We ran r2SCAN + SOC on bismuth selenite (Bi₂(SeO₃)₃) (space group No. 14) and found that its valence spin splitting is 0.00 meV, its valence spin splitting coefficient α is 0.00 eV Å, its conduction spin splitting is 0.00 meV and its conduction spin splitting coefficient α is 0.00 eV Å.
We ran r2SCAN meta-GGA on Sr₃La₂Ge₄ (space group No. 14) and found that its energy above hull is 0.0 meV/atom, its cohesive energy is 4.06 eV/atom and its density is 5.11 g/cm³.